Computed values

Q: What does r2SCAN with HSE06 band edges give for an Au interstitial (Au_i) in rutile SnO2 (remark: a lower state may be missing; an unsure finite-size correction)?
A: The zero phonon line (electron capture at charge +3) is 1.58 eV, the relaxation energy (electron capture at charge +3) is 1.14 eV, the mean phonon energy (electron capture at charge +3) is 47 meV, the lower bound on the Huang Rhys factor (electron capture at charge +3) is 24.1 and the classical barrier to nonradiative capture (electron capture at charge +3) is 0.04 eV.

Q: What does optB88-vdW//rev-vdW-DF2 give for the reaction Si(CH3)3(OC(CF3)(CHC(CF3)(O)))* → hfac* + Si(CH3)3* on Ru(0001) (hfac: hexafluoroacetylacetonate) (remark: not checked against measurements)?
A: The reaction energy (each species adsorbed separately) is 0.21 eV.

Task: estimate the HSE06 result for wurtzite AlN co-doped with Ga (16.7% of cation sites) and Y (16.7% of cation sites) (stress-free, one quasi-random Al32Ga8Y8N48 cell, single domain) (remark: not checked against measurements).
Answer: elastic constant C11 309 GPa, elastic constant C12 138 GPa, elastic constant C13 116 GPa, elastic constant C33 291 GPa and elastic constant C44 93 GPa

Q: What does CCSD(T)//ωB97X-D3(BJ) give for the gas-phase dissociative ionization e⁻ + AsCl2(SMe) → AsCl(SMe)⁺ + Cl + 2 e⁻ (remark: not checked against measurements)?
A: The thermochemical threshold energy at 0 K is 10.73 eV.

Q: What does r2SCAN+rVV10//rev-vdW-DF2 give for loss of one H atom from adsorbed CH2C(CH2)NH2 to the surface, forming CH2C(CH2)NH* and H*, on Si-terminated CoSi2(111) (remark: not checked against measurements)?
A: The reaction energy (each species adsorbed separately) is -0.22 eV.

Task: estimate the PBEsol ΔSCF on HSE06 geometries result for a Si atom (bonded to 3 O at 1.62 to 1.64 Å and 1 Si at 2.53 Å; 1.2 Å from the defect's centre; 3.2 Å into the amorphous SiO2 from the interface) at an O vacancy (charge 0; 2.5 Å into the amorphous SiO2 from the interface) in a stack of model 2 of the SiO2/Si(001) interface (remark: atoms' shifts narrowly missed their lab check; one small model of the interface; the frozen core made Si's shifts 12% too large in test molecules).
Answer: core-level Si 2p binding-energy shift (relative to the same atom without the defect) -0.60 eV, initial-state part of the Si 2p shift (relative to the same atom without the defect) -0.05 eV and final-state (screening) part of the Si 2p shift (relative to the same atom without the defect) -0.55 eV

Q: What does r2SCAN-D4//ωB97X-D3(BJ) give for the gas-phase ion-pair formation e⁻ + hfac → CF3C(O)CHCO⁻ + CF3⁺ + e⁻ (parent molecule: the neutral radical of the hexafluoroacetylacetonato ligand) (remark: not checked against measurements)?
A: The thermochemical threshold energy at 0 K is 8.62 eV.

Q: What does transition-state theory on HSE06-D3(BJ)//r2SCAN+rVV10 give for the reaction [C5H8O2]H* + RuO4 → [C5H8O2]ORuO2(OH)* at a full inhibitor layer of pivalic acid (bound by tBuCOOH + OH* → C5H9O2* + H2O; 2.8 per nm²) on amorphous SiO2 with 4.1 OH per nm² (1.45 nm² cell, gas at 10 Pa) (remark: not checked against measurements; one patch of a glass that a learned potential made; the slab has a lower form; with estimated vibrations)?
A: The log10 of the net rate per site in s⁻¹, ignoring competing reactions (150 °C) is -9.2, the log10 of the net rate per site in s⁻¹, ignoring competing reactions (250 °C) is -7.3 and the log10 of the net rate per site in s⁻¹, ignoring competing reactions (350 °C) is -6.0.

Task: estimate the PBEsol result for H atom adsorption on the (111) surface of Cu [Fm-3m] (unreconstructed, with the B step (close-packed, with a triangular microfacet), on the vicinal (332) surface with terraces 11.7 Å wide, one H per 7.6 Å of step, with H at the step, in an fcc hollow, bonded to 2 Cu of the terrace and 1 Cu of the step's foot) (remark: not checked against measurements; on a coarse k-mesh; may be a saddle).
Answer: energy above its best site at the step 0.19 eV

Task: estimate the RPBE//r2SCAN+rVV10 result for the reaction O-H* + MoO2Br2 → O-MoO2Br* + HBr on TiN(111) terminated by a full O overlayer where the next N plane would sit, with one H per three O (0.93 nm² cell) (remark: r2SCAN+rVV10 missed its lab check on barriers; crowded by its periodic images; the adsorbed molecule is an ion; the path was followed in a higher electronic state).
Answer: activation barrier (from the adsorbed state) 1.19 eV

Q: What does HSE06 on r2SCAN geometries give for an O atom (bonded to 2 Ga and 1 Zn; to 2 Ga and 2 Zn without the defect; 2.80 Å from the defect) at an O vacancy (charge 0; the missing O was bonded to 1 Ga and 2 Zn; nearest metals Ga at 1.5 Å, Zn at 1.6 Å, Zn at 2.6 Å, Ga at 2.9 Å and Zn at 3.7 Å) in amorphous 1:3:6 indium-gallium-zinc oxide (remark: such values missed their lab check; a learned potential made the glass; includes a lasting rearrangement of the glass)?
A: The quadrupole coupling C_Q of ¹⁷O is 4.31 MHz.

Task: estimate the harmonic transition-state theory on RPBE//rev-vdW-DF2 result for the reaction NH3* + F* → NH2* + HF* on Si-terminated NbSi2(10-12).
Answer: log10 of the forward rate constant in s⁻¹ (200 °C, per site at unit coverages) 1.2, log10 of the forward rate constant in s⁻¹ (300 °C, per site at unit coverages) 3.2, log10 of the forward rate constant in s⁻¹ (400 °C, per site at unit coverages) 4.6 and log10 of the backward rate constant in s⁻¹ (300 °C, per site at unit coverages) 6.4

Task: estimate the rev-vdW-DF2 with HSE06 band edges result for substitutional Fe on the W site (Fe_W) in 2H-WSe2 [P63/mmc] (with the pure elements as reservoirs) (remark: not checked against measurements).
Answer: formation energy with Fermi level in mid gap 2.19 eV and most stable charge with Fermi level in mid gap 0.00 e

Q: What does r2SCAN give for W at the Σ11 (113)[1-10] symmetric tilt grain boundary in bcc Mo (1.01 solute atoms per nm²) (remark: this method missed its lab check; the solute's site lies off the boundary plane)?
A: The segregation energy from its most stable site in bulk Mo (negative if bound) (most stable site) is 0.01 eV.

Task: estimate the HSE06-D3(BJ)//r2SCAN+rVV10 result for the reaction Al (adatom) + Ga (top layer) → Al (top layer) + Ga (adatom) (incorporation of an adatom) on bare GaN(10-10) surface (1.32 nm² cell) (remark: not checked against measurements).
Answer: incorporation energy (negative if favourable) -1.67 eV

Q: What does CCSD(T)//ωB97X-D3(BJ) give for the gas-phase dissociative electron attachment e⁻ + Mo(OH)4 → Mo(OH)3⁻ + OH (remark: not checked against measurements; spin-contaminated)?
A: The thermochemical threshold energy at 0 K is 2.73 eV.